{"formula": "Cr5Fe", "sg": "Cmmm", "xc": "r2SCAN", "remark": "doubtful", "formation energy [eV/atom]": 0.1}
{"formula": "V₇Ir", "sg": "No. 139", "xc": "r2SCAN+rVV10", "formation energy [eV/atom]": -0.3}